First-principles data

PBEsol on HSE06 geometries predicts that a Tc substitutional in C (space group #227) (charge 0, spin 1/2, about D2d symmetry, nucleus: Tc with 12 C at 1.83 to 2.59 Å, part of the defect and with the most spin) has an integrated spin magnetization in the atom's Voronoi volume of 0.724 electrons.
r2SCAN on HSE06 geometries predicts that a C interstitial in Ge (at the measured lattice, charge +1, spin 1/2, about C2v symmetry, nucleus: Ge with 4 Ge at 2.44 to 2.45 Å, 7.31 Å from the atom with the most spin, mean of 4 alike) has an integrated spin magnetization in the atom's Voronoi volume of 0.005 electrons.
r2SCAN on HSE06 geometries gives a vacancy of O in ZrSiO4 (space group I41/amd) (charge +1, spin 1/2, about Cs symmetry, nucleus: Si with 3 O at 1.61 Å, with the most spin) (remark: this charge is never the stable one) an integrated spin magnetization in the atom's Voronoi volume of 0.519 electrons.
PBEsol on HSE06 geometries gives the complex formed by Si on the C site and vanadium incorporated on the Si sublattice in 4H-SiC (4H polytype, charge +2, spin 1/2, on the hexagonal site of C and the hexagonal site of Si, about Cs symmetry, nucleus: V with 4 C at 2.14 to 2.39 Å and 6 Si at 2.17 to 2.64 Å, part of the defect and with the most spin) an integrated spin magnetization in the atom's Voronoi volume of 0.733 electrons.
r2SCAN on HSE06 geometries predicts that Ga on Zr's site next to Hf on Zr's site in monoclinic ZrO2 (space group P21/c) (charge 0, spin 1/2, about C1 symmetry, nucleus: O with 3 Zr at 2.05 to 2.21 Å, 2.72 Å from the atom with the most spin) (remark: a lower, rearranged state exists) has an integrated spin magnetization in the atom's Voronoi volume of 0.066 electrons.
hybrid DFT (HSE06) predicts that Hf on Si's site next to Zr on Si's site in α-quartz SiO2 (space group P3221) (charge +1, spin 1/2, about C1 symmetry, nucleus: Hf with 4 O at 1.90 to 2.08 Å, part of the defect, 2.08 Å from the atom with the most spin) has an integrated spin magnetization in the atom's Voronoi volume of -0.003 electrons, a PAW-sphere s spin population of the atom of -0.001 electrons, a local p-channel spin population (PAW-sphere projection) of 0.001 electrons and a d-orbital spin population in the atom's PAW sphere of -0.009 electrons.
DD-PBE0 on HSE06 geometries predicts that the complex formed by B incorporated on the Ga sublattice and O incorporated on the As sublattice in GaAs (charge 0, spin 1/2, about C3v symmetry, nucleus: Ga with 4 As at 2.44 to 2.49 Å, 3.9 Å from the atom with the most spin, mean of 6 alike) (remark: this charge is never the stable one) has an integrated spin magnetization in the atom's Voronoi volume of 0.007 electrons.
PBEsol on HSE06 geometries predicts that the complex formed by Sr incorporated on the Hf sublattice and Ti incorporated on the Hf sublattice in HfZrO₄ (space group #7) (polar orthorhombic phase, Hf and Zr in alternate (001) planes, charge -1, spin 1/2, about C1 symmetry, nucleus: Hf with 7 O at 2.04 to 2.27 Å, 3.14 Å from the atom with the most spin) (remark: this charge is never the stable one) has an integrated spin magnetization in the atom's Voronoi volume of -0.004 electrons.
r2SCAN on HSE06 geometries gives the complex formed by S incorporated on the O sublattice and an O vacancy defect in m-HfO₂ (charge -1, spin 1/2, on the O site with 3 Hf at a mean 2.08 Å and the O site with 3 Hf at a mean 2.08 Å, about C1 symmetry, nucleus: Hf with 6 O at 2.03 to 2.30 Å and 1 S at 3.32 Å, 3.87 Å from the atom with the most spin) (remark: this charge is never the stable one) an integrated spin magnetization in the atom's Voronoi volume of -0.021 electrons.
PBEsol on HSE06 geometries gives Cl incorporated on the O sublattice in cubic Y₂O₃ (charge -1, spin 1, about C1 symmetry, nucleus: Y with 6 O at 2.23 to 2.36 Å, 5.45 Å from the atom with the most spin) an integrated spin magnetization in the atom's Voronoi volume of 0.115 electrons.
r2SCAN on HSE06 geometries predicts that the complex formed by N incorporated on the O sublattice and an O vacancy defect in hexagonal La₂O₃ (space group #164) (charge 0, spin 1/2, on the O site with 6 La at a mean 2.73 Å and the O site with 4 La at a mean 2.39 Å, about Cs symmetry, nucleus: La with 6 O at 2.36 to 2.85 Å and 1 N at 2.41 Å, 5.49 Å from the atom with the most spin) has an integrated spin magnetization in the atom's Voronoi volume of 0.002 electrons.
hybrid DFT (HSE06) predicts that the complex formed by C incorporated on the N sublattice and P incorporated on the Si sublattice in sinoite (Si₂N₂O) (charge -1, spin 1/2, about C1 symmetry, nucleus: Si with 1 O at 1.63 Å and 3 N at 1.73 to 1.75 Å, 2.99 Å from the atom with the most spin) (remark: this charge is never the stable one) has an integrated spin magnetization in the atom's Voronoi volume of 0.006 electrons, a PAW-sphere s spin population of the atom of -0.001 electrons, a local p-channel spin population (PAW-sphere projection) of 0.001 electrons and a d-orbital spin population in the atom's PAW sphere of 0.002 electrons.
hybrid DFT (HSE06) predicts that Ca on Ga's site next to In on Ga's site in wurtzite GaN (space group P63mc) (charge +1, spin 1, about Cs symmetry, nucleus: Ga with 4 N at 1.93 to 1.95 Å, 4.67 Å from the atom with the most spin, mean of 2 alike) has an integrated spin magnetization in the atom's Voronoi volume of 0.004 electrons, a local p-channel spin population (PAW-sphere projection) of 0.004 electrons and a d-orbital spin population in the atom's PAW sphere of 0.002 electrons.
hybrid DFT (HSE06) gives Al on Si's site next to Y on Hf's site in HfSiO4 (space group I41/amd) (charge -1, spin 1/2, about Cs symmetry, nucleus: Hf with 8 O at 2.11 to 2.27 Å, 4.27 Å from the atom with the most spin) an integrated spin magnetization in the atom's Voronoi volume of 0.000 electrons.
r2SCAN on HSE06 geometries gives Ag incorporated on the Ti sublattice in rutile (TiO₂) (charge -2, spin 1/2, about C2h symmetry, nucleus: Ti with 6 O at 1.87 to 2.05 Å, 3.49 Å from the atom with the most spin, mean of 2 alike) an integrated spin magnetization in the atom's Voronoi volume of 0.014 electrons.
r2SCAN on HSE06 geometries gives the complex formed by Y incorporated on the Al sublattice and an Al vacancy defect in AlN (charge 0, spin 3/2, about Cs symmetry, nucleus: Y with 5 N at 2.15 to 2.61 Å, part of the defect, 4.28 Å from the atom with the most spin) an integrated spin magnetization in the atom's Voronoi volume of 0.000 electrons.